Calculated properties

α-cristobalite SiO2(101) surface with 4.9 single silanol groups per nm², surface O atom (bonded to Si, and to In of the adsorbate; 0.4 Å below the adsorbate-free surface's top heavy atom) beside the adsorbed product of the step O-InCl2* + Sb(SiMe3)3 → O-InCl(Sb(SiMe3)2)* + SiMe3Cl (earlier: InCl3 monomer binds at O-H and loses Cl as HCl), coverage 0.61 per nm² | r2SCAN on r2SCAN+rVV10 geometries (remark: the product may have lower forms; less sure, as electrons probably drifted into a level that the hole pulls down) | Bader charge of O (with the core hole, counting its charge): -0.85 e
m-ZrO2, complex formed by an O vacancy defect and a Sc-on-Zr substitution (v_{O}–Sc_{Zr}), charge -1, on the O site with 4 Zr at 2.15 to 2.27 Å | r2SCAN (remark: the vacancy's electrons may be shared out unevenly) | Bader charge of O (one atom 4.2 Å from the defect's centre): -1.30 e
hafnon (HfSiO4), oxygen–hafnium divacancy (v_{O}–v_{Hf}), charge 0, atom: O with 1 O at 1.49 Å and 1 Si at 1.70 Å, 1.9 Å from the defect | r2SCAN | Bader charge of O (ground state): -0.79 e | change in the Bader charge of O (from the perfect crystal): 0.69 e
hexagonal La2O3, complex formed by an O vacancy defect and an Y-on-La substitution (v_{O}–Y_{La}), charge 0, on the O site with 6 La at 2.73 Å | r2SCAN (remark: leaves out electrons in basins with no nucleus) | Bader charge of O (mean over 2 atoms 2.3 Å from the defect's centre): -1.40 e | Bader charge of La (mean over 4 atoms 3.1 Å from the defect's centre): 1.94 e | Bader charge of O (mean over 2 atoms 3.1 Å from the defect's centre): -1.45 e | Bader charge of O (one atom 3.2 Å from the defect's centre): -1.37 e | Bader charge of O (one atom 3.3 Å from the defect's centre): -1.38 e | Bader charge of O (one atom 3.6 Å from the defect's centre): -1.39 e